Formula  Symmetry  System  Functional  Result
gaseous Ag(thd)  -  thd: 2,2,6,6-tetramethyl-3,5-heptanedionato  PBE0-D3(BJ)  Ag-O distance (centre to ligand) 2.169 Å; intrinsic atomic orbital charge on the central Ag 0.75 e; Bader charge on the central Ag 0.70 e
Cu (copper)  #225  pair of substitutional silver (replacing copper) and interstitial oxygen atoms, 108-atom host supercell  DFT-r2SCAN  Ag-O distance (in the most stable configuration found) 3.01 Å
gaseous Ag(hfac)(CNMe)  -  CNMe: methyl isocyanide, hfac: hexafluoroacetylacetonato  PBE0-D3(BJ)  Ag-O distance (centre to ligand) 2.222 Å; Ag-C distance (centre to ligand) 2.011 Å; intrinsic atomic orbital charge on the central Ag 0.71 e; Bader charge on the central Ag 0.66 e